{"compound": "amorphous In-Ga-Zn-O (In:Ga:Zn = 2:3:1)", "system": "In atom (neighbours O at 2.05, 2.07, 2.09 and 2.11 Å; nearest metal Zn at 2.83 Å; 2.69 Å from the defect) at interstitial H (charge +1; as a hydroxyl; nearest metals Ga at 2.3 Å, In at 2.6 Å, In at 2.7 Å, In at 2.9 Å and In at 2.9 Å)", "method": "r2SCAN", "remark": "not checked against measurements; a learned potential made the glass; without the cell's charged background, about 0.2 eV higher per unit of positive charge; with the core hole its sign may differ", "In 1s binding energy shift in the initial-state approximation, relative to the In mean in the pristine film [eV]": 0.11, "initial-state chemical shift of the In 1s XPS binding energy from the same atom's defect-free value [eV]": 0.16}